First-principles data

Within r2SCAN meta-GGA, Sc₂O₃ (space group R3̄c, rhombohedral) is found to have a shear elastic modulus of 89 GPa and a Young's modulus (Y) of 231 GPa. Measurements on Sc2O3 (cubic, Ia-3) find a shear modulus of 90 GPa (293 K) and a Young's modulus of 220 GPa (293 K).
BaHgO2 (space group R-3m) was studied in r2SCAN meta-GGA, where its r2SCAN Boltzmann-transport lattice thermal conductivity κ_l along the best-conducting direction at 300 K equals 9.91 W/(m·K) and its κ_L(isotopically pure)/κ_L(natural) − 1 (r2SCAN, 300 K) equals 0.48 %.
Within MPB, on r²SCAN with the gap of HSE06, cubic perovskite KTaO₃ is found to have a min. pitch of two adjacent waveguides operating at 633 nm of 965 nm.
Sc₅Sn₄ (space group Cmce, orthorhombic) was studied in r2SCAN meta-GGA, where its density equals 5.37 g/cm³, its E_hull (compound itself excluded from the hull) equals 4 meV per atom, its cohesive energy (E_coh) equals 4.41 eV/atom and its density of states at the Fermi level equals 0.37 per eV per atom.
Within HSE06 hybrid DFT, Bi₄Ge₃O₁₂ (space group I4̄3d, cubic) is found to have a formation energy from the elements of -1.47 eV/atom.
LiCd₂InTe₄ (space group I4̄2m, tetragonal) was studied in Boltzmann equation in r²SCAN+rVV10, where its relative coherence contribution to the lattice thermal conductivity at 300 K (BTE, r2SCAN) equals 1.81 %, its r2SCAN Boltzmann-transport lattice thermal conductivity anisotropy (highest/lowest direction) at 300 K equals 1.06, its smallest principal value of the lattice thermal conductivity tensor at 300 K from the Boltzmann transport equation with r²SCAN equals 3.45 W/(m·K), its mean ratio of phonon line width to phonon frequency at 300 K (DFT-BTE, r2SCAN) equals 1.90 % and its average lattice thermal conductivity at 300 K from the Boltzmann transport equation with r2SCAN equals 3.52 W/(m·K).
The (101̄1) face of 1T-SiTe₂ was studied in r²SCAN+rVV10, where its surface energy γ equals 0.24 J/m².
Within r2SCAN meta-GGA, Gd₂W₄O₁₅ (space group P2₁/c, monoclinic) is found to have a shear elastic modulus of 28 GPa and a Young's modulus (Y) of 71 GPa.
Within r2SCAN meta-GGA, Ti₃Au (space group Cmcm, orthorhombic) is found to have a site magnetic moment (max.) of 1.10 μ_B, a μ_0M_s of 0.00 T and a magnitude of the spin polarisation of the Fermi-level density of states of 0.00 %.
Within r²SCAN+rVV10, ThSe2 (space group Pnma) is found to have a theoretical band gap of 0.92 eV.
Within strained cells' stresses (r²SCAN+rVV10), In₂Te₂Se (space group Cc, monoclinic) is found to have a longitudinal elastic stiffness given to AMSET of 41 GPa.
The (213) surface of Ti4WIr3 (space group I4/mmm) was studied in r2SCAN meta-GGA, where its E_vac − E_F equals 3.88 eV.
Nd₃AlGe₃ (space group Cmcm, orthorhombic) was studied in r2SCAN meta-GGA (remark: 4f moments left out), where its magnetic moment per atom equals 0.00 μB/atom.
orthorhombic perovskite CaCrO₃ was studied in DFT (PBEsol), where its incompressibility equals 200 GPa. In experiments on it, the bulk modulus is 189 GPa (perovskite, 298 K, high-pressure x-ray diffraction).
YWN₂ (space group P1̄, triclinic) (temperature: 300) was studied in r2SCAN meta-GGA, where its phonon thermal conductivity along the c axis at 300 K from r2SCAN Boltzmann transport calculations equals 12.01 W/(m·K).
Sn₃SiO₈ (space group Immm, orthorhombic) (element: Si) was studied in r²SCAN, harmonic, where its single-axis r.m.s. atomic displacement √⟨u²⟩ of Si at T = 298 K (r2SCAN meta-GGA) equals 0.062 angstrom.